Computed values

According to HSE, ZrBrCl2 (Amm2) has a calculated lowest direct bandgap of 0.99 eV and a calculated band gap with SOC of 0.95 eV. At the r²SCAN level, Sr3Au4Sn2 (C2/m) (remark: metallic, and in good metals electrons carry most of the heat) shows a Pugh's ratio B/G of 2.49, a speed of longitudinal sound waves of 3.11 km/s, a shear-wave speed c$_s$ of 1.59 km/s, a v$_m$ of 1.78 km/s, a Debye temperature θ$_D$ of 178 K and a minimal lattice thermal conductivity (k$_{min}$) of 0.39 W m-1 K-1.